Computed values

crystal & symmetry & system & functional & volume per atom [Å3/atom] \\
\hline
tetragonal AgBiBr₆Cs₂ & P4/mmm, tetragonal & P4/mmm configuration, 67% heteroatomic pairs & MACE-MPA-0 (machine-learned potential) & 38.9 \\